Calculated properties

crystal  symmetry  case  method  remark  result
bcc tantalum metal  -  +4.5% biaxial strain in the (110) plane, other dimensions held  DFT (r2SCAN)  -  density of states within about 0.2 eV of the Fermi energy 1.427 states/eV per atom; mean Fermi velocity ⟨v_F⟩ 5.405 10⁵ m/s; strain-induced change in total energy 90.64 meV atom⁻¹; average in-plane stress (σ_xx + σ_yy)/2 (tensile > 0) 16.36 GPa
SrZnOsO₄  I4mm, No. 107  at 3 GPa  DFT (PBEsol)  -  density of states within about 0.2 eV of the Fermi energy 0.422 states/eV per atom
W₃Mn₃B₄  Amm2, No. 38  +3% uniaxial strain along [001]  LAK  -  density of states within about 0.2 eV of the Fermi energy 0.300 states/eV per atom; spin polarization near E_F 35.54 %; highest spin magnetic moment among all atomic sites 2.792 μ_B
TiMoS₂Se₂  P3m1, No. 156  -  PBE+D3(BJ)  doubtful  density of states within about 0.2 eV of the Fermi energy 0.216 states/eV per atom
La₂MnSiO₆  P4/mmm, No. 123  -  optB88-vdW  -  density of states within about 0.2 eV of the Fermi energy 0.218 states/eV per atom; spin polarization near E_F -70.06 %; highest spin magnetic moment among all atomic sites 2.945 μ_B
HfTaN2  P-6m2  at 6 GPa  rSCAN  -  density of states within about 0.2 eV of the Fermi energy 0.308 states/eV per atom; mean Fermi velocity ⟨v_F⟩ 5.072 10⁵ m/s
NiSi  Pmmn  -  PW91  -  density of states within about 0.2 eV of the Fermi energy 0.275 states/eV per atom; mean Fermi velocity ⟨v_F⟩ 5.843 10⁵ m/s
Cu₆SnSb  Pmm2, No. 25  +3% uniaxial strain along [001], other dimensions held  PBE+D3  -  density of states within about 0.2 eV of the Fermi energy 0.220 states/eV per atom; tension-positive uniaxial stress 4.024 GPa
InGaNAs  P3m1  -  DFT (PBEsol)  -  density of states within about 0.2 eV of the Fermi energy 0.106 states/eV per atom
Cu₂ZrP₂  P-3m1, No. 164  -1.2% uniaxial strain along [0001]  PBEsol+SOC  -  density of states within about 0.2 eV of the Fermi energy 0.139 states/eV per atom
cadmium silicon arsenide  R3m, No. 160  -  DFT (PBE)  -  density of states within about 0.2 eV of the Fermi energy 0.290 states/eV per atom
Ta₂Nb₂CN₃  C2/m, No. 12  -  DFT (PBEsol)  -  density of states within about 0.2 eV of the Fermi energy 0.307 states/eV per atom